At the HSE06 ΔSCF on r2SCAN+rVV10 geometries level, a surface Ge atom (bonded to 3 Ge, and to Hf of the adsorbate; 0.2 Å above the adsorbate-free surface's top heavy atom) beside the adsorbed product of the step Ge-H* + Hf(NEtMe)4 → Ge-Hf(NEtMe)3* + HNEtMe on Ge(100)-(2×1), with one H on each dimer atom (coverage 0.78 per nm²) (remark: its lab check passed, but had no case like this; a 3p hole stands in for the 3d one; the product may have lower forms) shows a Ge 3d5/2 core-electron binding energy (CEBE) from the adsorbate-free substrate's vacuum level on a scale anchored to one measured line of 33.37 eV and an EB(Ge 3d5/2) − EB(substrate Ge 3d5/2) of -0.34 eV.
According to r2SCAN ΔSCF on r2SCAN+rVV10 geometries, a surface Ge atom (bonded to 3 Si, and to Al of the adsorbate; 0.3 Å below the adsorbate-free surface's top heavy atom) beside reacted AlEt3 (split into C4H10Al (on Ge) and C2H5 (on Si)) on bare Si0.5Ge0.5(100), with buckled dimers (p(2×2)) (coverage 0.82 per nm²) (remark: its lab check passed, but had no case like this; one random arrangement of the alloy; a 3p hole stands in for the 3d one; other products may be lower) has a Ge 3d5/2 core-electron binding energy (CEBE) from the adsorbate-free substrate's vacuum level on a scale anchored to one measured line of 33.73 eV, an EB(Ge 3d5/2) − EB(substrate Ge 3d5/2) of -0.18 eV, an initial-state contribution to the Ge 3d5/2 core-level shift relative to the substrate peak of -0.25 eV and a ΔBE_final(Ge 3d5/2) vs. substrate peak of 0.07 eV.